Simulation summary

Within PBE0, Al$_{23}$GdO$_{48}$Si$_{6}$ (No. 6) is found to have a density ρ of 3.81 g cm⁻³ and a signed distance to the hull of all other phases (positive above) of 80 meV per atom.
K$_\text{Ba}$ in Ba$_{2}$H$_{2}$MgS$_{2}$ (No. 139) was studied in r²SCAN, against HSE06's band edges, where its donor depth below E$_{c}$ equals 1.90 eV, its acceptor ionization energy equals 1.51 eV and its deepest defect level measured from the nearest band edge equals 1.51 eV.